HSE06 predicts that a Ga dangling bond (backed by two As and one O) near the interface of Al2O3 on cation-terminated In0.5Ga0.5As(001) (0.5 Å into the In0.5Ga0.5As from interface 1, the upper cation-terminated (001) face of In0.5Ga0.5As against Al2O3, total charge 0, reaction: Ga• + HF → Ga-F + H) (remark: one path at one site in one model; the released atom ends up bonded, not free; an end point may not be fully relaxed; more than one step, with one saddle converged; not checked against measurements) has a ΔETS vs. DB⁰ + HF(g) of 0.48 eV.